Simulation summary

compound  symmetry  system  functional  mean distance to the closest neighbouring atom [Å]  separation of the film's two opposite outermost atomic planes [Å]  shortest nearest-neighbor distance [Å]
B1 LiF  -  (001) facet, 5.9-Å-thick slab  LDA  1.933  3.939  1.914
La3SiI5  P-1  (010) facet, 8.7-Å-thick slab  r2SCAN  3.003  8.516  2.182
GeC5  P3m1  (11-20) surface, 4.1 Å film  r2SCAN  1.526  3.269  1.390
AgCu2Sn  P-6m2  (11-20) facet, 6.1-Å-thick slab  r2SCAN  2.507  4.033  2.405